DFT results

LDA run on rhombohedral B2Al2AsPSb2 in R3m, No. 160 (remark: doubtful: it includes the strain energy of another functional's geometry) finished: energy relative to the composition-weighted average of BAlAsSb and BAlPSb in their R3m forms = 2.285 meV/atom